Computed values

[DD-PBE0 on HSE06 geometries] MgO (Fm-3m), N on O's site next to Na on Mg's site, charge +3, spin 1/2, about C1 symmetry, nucleus: Na with 5 O at 2.13 to 2.27 Å and 1 N at 2.31 Å, part of the defect, 2.31 Å from the atom with the most spin (remark: the isotropic part lacks core polarization): isotropic part of the sodium-23 hyperfine tensor = -5.49 MHz, ²³Na dipolar hyperfine coupling T (A∥ = a_iso + 2T) = 0.74 MHz